[r²SCAN+rVV10] polar o-ZrO2 with 6.25% of the cations replaced by Al and 1.56% of the O sites left vacant as compensation, (001) film at -2% biaxial strain, one quasi-random Zr30Al2O63 cell, single domain, axis 1 the long one and 3 along the polarization as counted from fluorite (remark: functionals disagree widely): clamped-ion piezoelectric stress constant e33 = 0.61 C m⁻², internal-strain contribution to the piezoelectric constant e33 = -1.34 C m⁻²